Q: What does DFT (PBEsol) give for the (11-20) facet of ZrAuIn [#186] (4.6 Å thin film)?
A: The D(E) averaged from about 0.2 eV below to about 0.2 eV above EF is 1.050 states/eV per atom.

Task: estimate the HISS result for the (010) facet of monoclinic Ba2BiSbO6 (12.0 Å thin film).
Answer: computed bandgap 3.08 eV